Computed values

| Compound | Space group | Case | Functional | Remark | Result |
|---|---|---|---|---|---|
| OH adsorbed on α-cristobalite SiO2(101) with 4.9 OCH3 per nm² | - | coverage 0.61 per nm², intact | r2SCAN+rVV10 in VASP | not checked against measurements; at best metastable, as a reacted form is lower in r2SCAN+rVV10 | adsorption energy, defined as E(adsorbate/surface) − E(surface) − E(free adsorbate) -0.31 eV |
| hafnium zirconate | Pc, No. 7 | Y–Ti defect pair (Y_Hf–Ti_Hf), polar orthorhombic phase, Hf and Zr in alternate (001) planes, charge 0, spin 1/2, about C1 symmetry, nucleus: Zr with 7 O at 2.03 to 2.25 Å, 3.18 Å from the atom with the most spin | DFT-HSE06 | a lower, rearranged state exists | Voronoi atomic spin population ρ -0.005 electrons; s-orbital spin population in the atom's PAW sphere -0.001 electrons; atomic d spin population ρd (PAW sphere) -0.003 electrons |
| amorphous In-Ga oxide (In:Ga = 1:2) | - | O atom (of a hydroxyl; neighbours Ga at 1.97 Å (which has 5 O), Ga at 1.99 Å (6 O); H at 0.970 Å; 0.97 Å from the defect) at interstitial H (charge +1; as a hydroxyl; nearest metals Ga at 2.5 Å, Ga at 2.5 Å, Ga at 2.7 Å, Ga at 3.3 Å and Ga at 3.5 Å), 1 eV broadening, energy scale calibrated to ZnO's measured peak | LAK with a full core hole on r2SCAN geometries | such values missed their lab check; a learned potential made the glass | O K-edge onset energy (σ = 0.25 Mb) 534.00 eV; center of gravity of the O K-edge absorption from 528 to 548 eV 539.58 eV; X-ray absorption peak energy Ep (O K edge, 1st of 2 peaks) 536.2 eV; O K-edge XAS peak position (peak 2 of 2) 541.1 eV |
| clean Ru(0001) | - | band of the symmetric N-C stretch of CH3 bonded to N (one mode per cell) at the reacting site before the step NMe2* → NMe* + CH3* (earlier: NMe2 is adsorbed alone), A_cell = 1.0 nm² | r2SCAN+rVV10 | such values missed their lab check in r2SCAN+rVV10 | harmonic frequency 924 cm-1; vibrational wavenumber in the harmonic approximation with hydrogen exchanged for deuterium 804 cm-1 |
| hexagonal lanthanum sesquioxide | P-3m1, No. 164 | Hf–Hf defect pair (Hf_La–Hf_La), charge +1, spin 1/2, about C1 symmetry, nucleus: Hf with 6 O at 2.10 to 2.15 Å, part of the defect, 3.96 Å from the atom with the most spin | r2SCAN on HSE06 geometries | this charge is never the stable one; the isotropic part lacks core polarization | isotropic hyperfine coupling constant of ¹⁷⁷Hf 17.2 MHz; ¹⁷⁷Hf dipolar HFC A_dip (A∥ = A_iso + 2A_dip) 0.51 MHz |
| substitutional fluorine impurity (F_O) in amorphous In-Ga-Zn-O of composition In:Ga:Zn = 5:1:6 | - | - | DFT-HSE06 | a learned potential made the glass; not checked against measurements; a lower hop is often missed; one hop doesn't show how mobile it is | σ over sites of the minimum single-hop migration barrier, F at q = +1 0.56 eV |
| bilayer of MoSiGeN4 (N-Si-N-Mo-N-Ge-N from the bottom) on MoSiGeN4 (N-Ge-N-Mo-N-Si-N from the bottom) in AbBcBbA BcCaCcB stacking | - | site order: bottom to top, uppercase = anion | rev-vdW-DF2 with spin-orbit coupling | not checked against measurements | electrostatic potential offset Δφ of the upper layer relative to the lower (averaged over atomic positions) 161.3 mV |
| β-Si3N4(0001) (NH2: 6.0 nm⁻², NH: 6.0 nm⁻²) | - | band of the N-H stretch of weakly hydrogen-bonded NH2 bonded to Hf and Si (the lower in wavenumber of 2 such; one mode per cell) at the reacting site after the step N-H* + HfI4 → N-HfI3* + HI, A_cell = 1.5 nm² | DFT-PBEsol | such values missed their lab check in r2SCAN+rVV10; the product may have lower forms | harmonic frequency 3146 cm-1 |
| *CH2CO → *CH2C + *O over Rh(100) | - | - | rev-vdW-DF2 | not checked against measurements | reaction energy E_rxn, non-interacting separate adsorbates 0.06 eV |
| monoclinic zirconium(IV) oxide | - | Se-on-O substitution (Se_O), O site type: 4 × Zr at mean 2.21 Å, spin polarization 0 μB at q = +6 and 1 μB at q = +5, metastable minimum used for q = +6 | DFT-r2SCAN | it has rearranged away from the named sites; one charge is never the lowest (negative U); an unsure charge correction; one vibration describes it poorly; such values missed their lab check | accepting-mode phonon energy ħΩ for charge state +6, along the +6/+5 configuration coordinate 22 meV; SHR in charge state +5, from the geometry of charge state +6 140; accepting-mode phonon energy ħΩ for charge state +5, along the +6/+5 configuration coordinate 19 meV |
| h-BN (monolayer, freestanding) with Sb_B and an adjacent H adatom | - | - | DFT-HSE06 | depends on the cell's size; a lower bound, as the guest's own compounds aren't counted; not checked against measurements | formation energy when neutral (B-rich, with Sb from solid Sb and H from H2 gas) 5.17 eV; formation energy when neutral (N-rich, with Sb from solid Sb and H from H2 gas) 2.50 eV |
| non-crystalline InGaZnO4 | - | O atom (bonded to 2 Ga and 1 Zn; 2.92 Å from the defect) at an O vacancy (charge +2; the missing O was bonded to 1 In, 1 Ga and 2 Zn; nearest metals Zn at 2.2 Å, Zn at 2.4 Å, Ga at 2.5 Å, In at 2.6 Å and Ga at 3.5 Å) | LAK on r2SCAN geometries | such values missed their lab check; a learned potential made the glass | ¹⁷O C_Q 5.34 MHz |
| amorphous In-Ga-Zn oxide (In:Ga:Zn = 5:1:3) | - | Zn atom (bonded to 4 O; 3.37 Å from the defect) at interstitial H (charge -1; as H on metal; nearest metals In at 1.8 Å, In at 1.9 Å, Zn at 2.7 Å, Zn at 3.4 Å and In at 3.4 Å) | HSE06 on r2SCAN geometries | such values missed their lab check; a learned potential made the glass; usually not the lowest form at this charge; includes a lasting rearrangement of the glass | electric quadrupole interaction constant C_Q(⁶⁷Zn) -23.1 MHz |
| elementary step (CH3)3CNH2* → CH3C(CH2)(CH3)NH2* + H* on CH2CHCH2-covered Ir(111) with 2.9 preadsorbed CH2CHCH2 per nm² | - | lateral cell area: 1.03 nm² | r2SCAN+rVV10//rev-vdW-DF2 | the same calculation in rev-vdW-DF2 missed its lab check on clean surfaces' barriers; any barrier to entering the layer is left out | transition-state energy relative to the gas-phase reactant -0.67 eV |
| β-gallium sesquioxide | - | Ge–Be defect pair (Ge_Ga–Be_Ga), charge +1, spin 1/2, on the Ga site with 4 O at a mean 1.84 Å and the Ga site with 4 O at a mean 1.84 Å, about C1 symmetry, nucleus: Ga with 4 O at 1.84 to 1.87 Å, 3.35 Å from the atom with the most spin | r2SCAN on HSE06 geometries | - | ⁶⁹Ga quadrupole coupling constant 21.4 MHz; Voronoi atomic spin population ρ 0.000 electrons |
| indium zinc oxide (amorphous, 2 In per 1 Zn) | - | In atom (bonded to 5 O at 2.08 to 2.16 Å), sample 7, generated by quenching, no defect introduced | LAK on r2SCAN geometries | such values missed their lab check, which had only other elements; a learned potential made the glass | ¹¹⁵In NQCC (C_Q) -75 MHz |
| theta-aluminum(III) oxide | - | O-site vacancy (V_O), O site type: 3 × Al at mean 1.83 Å, spin polarization 1 μB at q = +1 and 0 μB at q = 0, metastable minimum used for q = 0 | DFT-HSE06 | one charge is never the lowest (negative U); such energies were too low in their lab check | vertical optical emission energy, conduction band to defect, charge +1 before capture 1.70 eV; vertical photoionisation energy for electron release from charge state 0 4.88 eV; classical (Franck-Condon) emission energy for radiative hole capture at charge 0 1.70 eV; E_abs for hole photoemission to the valence band from q = +1 (vertical) 4.88 eV |
| gas-phase dissociative electron attachment e⁻ + PMe2(tBu) → PMe(tBu) + CH3⁻ | - | - | B2GP-PLYP-D3(BJ)//ωB97X-D3(BJ) | not checked against measurements | thermochemical threshold at 0 K 3.07 eV |
| gallium mononitride | - | As interstitial (As_i), +3 charge state, 1 × 10²⁰ defects per cm³, excluding phonon scattering by free carriers | HSE06 (partly with r2SCAN force constants) + T-matrix and Boltzmann transport | the same calculation in r2SCAN missed its lab check on dopants that give free carriers; the defect's scattering is probably a little low | average phonon-defect scattering rate at 1 THz 0.18 ns⁻¹; average phonon-defect scattering rate at 1.5 THz 1.2 ns⁻¹; average phonon-defect scattering rate at 2 THz 7.2 ns⁻¹; average phonon-defect scattering rate at 3 THz 120 ns⁻¹; average phonon-defect scattering rate at 4 THz 150 ns⁻¹; average phonon-defect scattering rate at 6 THz 150 ns⁻¹ |
| Al/P co-substituted Pca2₁ Hf0.5Zr0.5O2 (Al on 3.12% of cation sites, P on 3.12% of cation sites) | - | zero external stress, single Hf15Zr15AlPO64 SQS cell, concerted ferroelectric switching via tetragonal geometry | DFT-PBEsol | not checked against measurements; the tetragonal structure is distorted | polarization reversal barrier 44.2 meV per formula unit; energy of the switched state relative to the initial state, with the dopant sites unchanged 15.4 meV per formula unit; spontaneous polarization Ps (half the switched charge along c) 45.6 μC cm⁻² |
| amorphous In-Ga oxide (In:Ga = 2:1) | - | O atom (bonded to 2 In and 1 Ga; 3.27 Å from the defect) at an O vacancy (charge 0; the missing O was bonded to 2 In and 1 Ga; nearest metals In at 1.7 Å, In at 1.9 Å, Ga at 2.0 Å, In at 3.6 Å and In at 3.8 Å) | LAK on r2SCAN geometries | such values missed their lab check; a learned potential made the glass | ¹⁷O C_Q -2.20 MHz |
| Si$_{2}$CN$_{4}$ | Aea2, #41 | Er-on-C substitution | DD-RSH-CAM | this charge state isn't settled | minimum Er–N interatomic distance in charge state +3 2.21 Å; off-centre displacement of the Er atom at charge +3 2.17 Å; minimum Er–N interatomic distance in charge state +1 2.12 Å; off-centre displacement of the Er atom at charge +1 1.85 Å; minimum Er–N interatomic distance in charge state 0 1.96 Å; off-centre displacement of the Er atom at charge 0 1.71 Å |
| SiH3CH3 adsorbed on Si-terminated Mo3Si(110) precovered with 17.7 Si per nm² | - | 1.35 nm² cell | rev-vdW-DF2 | the search may have missed a lower arrangement of the layer | r(C–H) within the adsorbate 1.10 Å; r(C–Si) within the adsorbate 1.88 Å; r(Si–H) within the adsorbate 1.50 Å |
| zinc monoxide | - | N-on-O substitution (N_O), defect charge +1, spin moment 2 μB, concentration 1·10²⁰ cm⁻³, neglecting scattering by free electrons and holes | r2SCAN + T-matrix and Boltzmann transport | this method missed its lab check on dopants that give free carriers; leaves out scattering by the defect's spin or reorientation; sensitive to a small gap between the defect's levels | average mass-only phonon-defect scattering rate at 1.5 THz 0.00073 ns⁻¹; average mass-only phonon-defect scattering rate at 2 THz 0.0022 ns⁻¹; average mass-only phonon-defect scattering rate at 3 THz 0.018 ns⁻¹; average mass-only phonon-defect scattering rate at 4 THz 0.016 ns⁻¹ |
| S_N at a two-Si-backed N dangling-bond site near the interface of Si3N4 with the polar faces of GaN | - | 2.5 Å inside the a-Si3N4 layer, measured from interface 2 with the N-face (000-1) of GaN | DFT-r2SCAN | one site in one model; not checked against measurements | passivation reaction energy (negative if exothermic) exchanging atoms with orthorhombic S8 and N2 molecules (Fermi level at mid-gap of GaN) -1.43 eV |
| MFM capacitor at V = 0 (film: Pca21 HfO2 (001), both electrodes: Mo (110)) | - | 8 cation planes thick, bcc Mo strained to fit the film, abrupt single-domain model, polarization counted from cubic fluorite, polarized from bottom to top, with one O moved from the film's outermost layer into the electrode at the top interface, one per 79 Å², neutral cell, planes counted from the interface that the polarization points away from | r2SCAN+rVV10 | not checked against measurements | local density of states at the Fermi energy in cation plane 7 0.010 per eV per cation; local density of states at the Fermi energy in cation plane 8 0.20 per eV per cation |
| Mg-Si co-doped wurtzite GaN with 16.7% Mg and 16.7% Si on the cation sites | - | (0001) film, εxx = εyy = -2%, single SQS cell (Ga32Mg8Si8N48), lowest unconstrained switching pathway found, 48 f.u. switched | r2SCAN+rVV10 | not checked against measurements | polarization reversal barrier 113.2 meV per formula unit |
| C* on Si-terminated NiSi2(111) pre-covered with 15.6 Si nm⁻² | - | lateral cell area: 1.15 nm² | rev-vdW-DF2 | the surface itself rearranges; an adsorbed state may be short-lived | d_min(C–Si), adsorbate C to surface Si 1.79 Å |
| amorphous indium gallium zinc oxide with an atomic ratio of In:Ga:Zn = 2:1:1 | - | O atom (bonded to 3 In and 1 Ga; 3.45 Å from the defect) at an O vacancy with one H 2.6 Å away (charge -1; as H on metal; the missing O was bonded to 2 In and 2 Zn; the metals nearest to the vacant site are Zn at 1.6 Å, In at 1.9 Å, In at 2.1 Å, Zn at 2.5 Å and Zn at 3.5 Å) | DFT-r2SCAN | such values missed their lab check; a learned potential made the glass; metals trap two of the electrons, and in HSE06 such forms are almost never as stable as charge +1 | ¹⁷O C_Q -3.79 MHz; quadrupolar asymmetry parameter ηQ 0.19 |
| amorphous indium gallium zinc oxide with an atomic ratio of In:Ga:Zn = 3:1:2 | - | O atom (bonded to 1 In, 1 Ga and 2 Zn; 3.31 Å from the defect) at an O vacancy holding two H (charge +2; as one H on metal and a hydroxyl; the missing O was bonded to 1 In and 2 Zn; nearest metals Zn at 1.9 Å, Zn at 2.0 Å, In at 2.1 Å, In at 3.3 Å and Ga at 3.4 Å) | DFT-r2SCAN | not checked against measurements; a learned potential made the glass; without the cell's charged background, about 0.2 eV higher per unit of positive charge; with the core hole its sign may differ | initial-state O 1s core-level shift (CLS) from the mean O binding energy in the defect-free film 0.58 eV; O 1s binding energy shift in the initial-state approximation, relative to the same atom without the defect 0.14 eV |
| MgO | Fm-3m | Na on Mg's site next to a vacancy of Mg, charge 0, spin 3/2, about Cs symmetry, nucleus: O with 5 Mg at 2.13 to 2.22 Å, 2.9 Å from the atom with the most spin | PBEsol on HSE06 geometries | - | ¹⁷O isotropic hyperfine coupling constant -7.76 MHz; electron–nuclear dipolar coupling constant T for ¹⁷O (A∥ = A_iso + 2T) -21.2 MHz; e²qQ/h for ¹⁷O -7.24 MHz; Voronoi atomic spin population ρ 0.473 electrons |
| aluminium nitride | - | Os-on-Al substitution (Os_Al), charge -1, spin 1, about C3v symmetry, nucleus: Al with 4 N at 1.82 to 1.90 Å, 3.14 Å from the atom with the most spin, mean of 6 alike | DFT-HSE06 | - | ²⁷Al CQ -5.47 MHz; electric field gradient asymmetry parameter 0.05; Voronoi atomic spin population ρ 0.028 electrons; s-orbital spin population in the atom's PAW sphere 0.002 electrons; atomic p spin population ρp (PAW sphere) 0.004 electrons; atomic d spin population ρd (PAW sphere) 0.006 electrons |